Computed values

| Compound | Space group | Theory | Energy of formation [eV/atom] |
|---|---|---|---|
| Ag1 La1 Mg1 Pd1 | R3m | r2SCAN+D3(BJ) | -0.50 |